Ni₂ZrGe (space group Cmcm) by r²SCAN => mean net atomic charge of Ni from Bader analysis -0.56 e, mean net atomic charge of Zr from Bader analysis 1.65 e, mean net atomic charge of Ge from Bader analysis -0.53 e
Cs₅S₃ (space group I4/m) by r²SCAN+rVV10 => mean net atomic charge of Cs from Bader analysis 0.75 e, mean net atomic charge of S from Bader analysis -1.25 e
Sc3GaO6 (space group Cmc21) by r²SCAN => mean net atomic charge of Sc from Bader analysis 2.11 e, mean net atomic charge of Ga from Bader analysis 1.87 e, mean net atomic charge of O from Bader analysis -1.37 e
Hf₃NiPd₂Ga₃ (space group P6̄) by r²SCAN => mean net atomic charge of Hf from Bader analysis 1.65 e, mean net atomic charge of Ni from Bader analysis -1.38 e, mean net atomic charge of Pd from Bader analysis -1.39 e, mean net atomic charge of Ga from Bader analysis -0.26 e
Ca2CuGa2 (space group C2/m) by r²SCAN => mean net atomic charge of Ca from Bader analysis 1.34 e, mean net atomic charge of Cu from Bader analysis -0.72 e, mean net atomic charge of Ga from Bader analysis -0.98 e
MgV₆Ge₆ (space group P6/mmm) by r²SCAN => mean net atomic charge of Mg from Bader analysis 1.65 e, mean net atomic charge of V from Bader analysis 0.71 e, mean net atomic charge of Ge from Bader analysis -0.98 e
Mg4ZrPt5 (space group P4/mmm) by r²SCAN => mean net atomic charge of Mg from Bader analysis 1.62 e, mean net atomic charge of Zr from Bader analysis 1.61 e, mean net atomic charge of Pt from Bader analysis -1.62 e
Ba3Sc2NbO9 (space group P-3m1) by r²SCAN => mean net atomic charge of Ba from Bader analysis 1.58 e, mean net atomic charge of Sc from Bader analysis 2.09 e, mean net atomic charge of Nb from Bader analysis 2.84 e, mean net atomic charge of O from Bader analysis -1.31 e
ScPSe₂S₂ (space group P1̄) by r²SCAN+rVV10 => mean net atomic charge of Sc from Bader analysis 1.83 e, mean net atomic charge of P from Bader analysis 0.99 e, mean net atomic charge of Se from Bader analysis -0.53 e, mean net atomic charge of S from Bader analysis -0.88 e
Y₂Pd₂₁Si₆ (space group Fm3̄m) by r²SCAN => mean net atomic charge of Y from Bader analysis 1.84 e, mean net atomic charge of Pd from Bader analysis -0.46 e, mean net atomic charge of Si from Bader analysis 0.99 e
Ca122 (space group I4/mmm) by r²SCAN => mean net atomic charge of Ca from Bader analysis 1.46 e, mean net atomic charge of Fe from Bader analysis 0.46 e, mean net atomic charge of As from Bader analysis -1.20 e
TaIrAl₂ (space group P4/mmm) by r²SCAN => mean net atomic charge of Ta from Bader analysis -0.28 e, mean net atomic charge of Ir from Bader analysis -2.76 e, mean net atomic charge of Al from Bader analysis 1.52 e